Computed values

compound; symmetry; case; functional; remark; result
diamond cubic Si; -; C_Si-F_i associate, charge 0, spin 1/2, about Cs symmetry, nucleus: Si with 1 F at 1.83 Å, 1 C at 1.95 Å and 2 Si at 2.38 to 2.39 Å, with the most spin; HSE06; "this charge is never the stable one; probably depends on the cell's size"; "atomic spin population (Voronoi partitioning) 0.191 electrons; integrated s spin density inside the atomic PAW sphere 0.015 electrons; net p-electron spin within the atom's projector augmented-wave sphere 0.047 electrons; d contribution to the site's PAW-sphere spin magnetisation 0.008 electrons"
monoclinic HfO2; P2_1/c; point defect H_i, charge 0, spin 1/2, about C1 symmetry, nucleus: Hf with 7 O at 2.05 to 2.26 Å and 1 H at 2.13 Å, 2.13 Å from the atom with the most spin; PBEsol on HSE06 geometries; this charge is never the stable one; atomic spin population (Voronoi partitioning) 0.057 electrons
4H-SiC; P63mc; W on Si's site, 4H polytype, charge +1, spin 1/2, on the quasi-cubic site of Si, about Cs symmetry, nucleus: Si with 4 C at 1.88 to 1.91 Å, 3.17 Å from the atom with the most spin, mean of 2 alike; DD-PBE0 on HSE06 geometries; -; atomic spin population (Voronoi partitioning) 0.008 electrons
β-N4Si3; P6_3/m; point defect Si_N, charge 0, spin 1/2, on the N site with 3 Si at a mean 1.73 Å, about C3h symmetry, nucleus: Si with 3 Si at 2.12 Å, part of the defect and with the most spin; DD-PBE0 on HSE06 geometries; this charge is never the stable one; atomic spin population (Voronoi partitioning) 0.565 electrons